Calculated properties

1. Mn₃PtS₈ (space group R3̄m, No. 166), 2D sheet, 1L: r²SCAN (remark: doubtful: it includes the strain energy of another functional's geometry) formation energy per atom -0.7 eV per atom
2. CaGa₄Pd₂Si₂Sr (space group C2, No. 5): HSE06 formation energy per atom -0.6 eV per atom
3. Ce₅CoLaSn₂ (space group Amm2, No. 38): PBEsol formation energy per atom -0.3 eV per atom
4. BeHfSi (space group P6₃/mmc, No. 194): PBEsol formation energy per atom -0.7 eV per atom